Simulation summary

* beta-Si₃N₄, N interstitial (Nᵢ), defect charge 0, near-Cs geometry, strictly C1: PBEsol at r2SCAN's lattice bond length r(N–N) in the defect center 1.317 Å
* wurtzite GaN (P63mc), interstitial N, charge -1, Cs symmetry: PBEsol at r2SCAN's lattice bond length r(N–N) in the defect center 1.437 Å
* monoclinic HfO₂ (P2₁/c), N–N complex (Nᵢ–Nᵢ), charge state -2, 3-fold coordinated O site, C1 symmetry: r²SCAN bond length r(N–N) in the defect center 1.234 Å, net integrated spin magnetization 0 Bohr magnetons
* InGaZnO₄ (amorphous, bare surface), N atom (bonded to N, and to Zn of the surface) of intact adsorbed N2O, adsorbed at a surface density of 0.86 × 10¹⁴ per cm²: r2SCAN+rVV10 (remark: one small patch, and a learned potential made the glass) bond distance R(N–N) 1.13 Å, N–Zn bond length to the surface 2.17 Å, height relative to the topmost heavy atom of the surface before adsorption 0.3 Å
* bare Rh(111), N atom (bonded to N, and to Rh of the surface) of intact adsorbed N2, coverage 1.01 per nm²: r2SCAN+rVV10 bond distance R(N–N) 1.11 Å, N–Rh bond length to the surface 1.92 Å, height relative to the topmost heavy atom of the surface before adsorption 2.1 Å
* m-ZrO₂, N–N complex (N(O)–N(O)), charge state +3, 3-fold coordinated O site, C1 symmetry: HSE06 at r2SCAN's lattice bond length r(N–N) in the defect center 1.164 Å
* clean α-Al₂O₃(0001), N atom (bonded to N and C) of intact adsorbed benzotriazole, adsorbed at a surface density of 0.73 × 10¹⁴ per cm²: r2SCAN+rVV10 bond distance R(N–N) 1.30 Å, N–C bond length 1.36 Å, height relative to the topmost heavy atom of the surface before adsorption 3.4 Å
* Si(100)-(2×1), with one H on each dimer atom, N atom (in N2, which has no bond to the surface; bonded to N; one of 2 alike) of reacted N2O (split into N2 (with no bond to the surface) and O (on Si)), coverage 0.85 per nm²: r2SCAN+rVV10 (remark: other products may be lower) bond distance R(N–N) 1.09 Å, height relative to the topmost heavy atom of the surface before adsorption 3.5 Å
* clean (111) surface of iridium, N atom (bonded to N and O) of intact adsorbed N2O, adsorbed at a surface density of 0.98 × 10¹⁴ per cm²: r2SCAN+rVV10 (remark: at best metastable, as a reacted form is lower) bond distance R(N–N) 1.20 Å, N–O bond length 1.34 Å, height relative to the topmost heavy atom of the surface before adsorption 2.7 Å